Simulation summary

compound  space group  method  net magnetization [μ_B/atom]
ordered InSb0.5As0.5  No. 115  r²SCAN  0.00
C3TaZr2  No. 12  PBE  0.00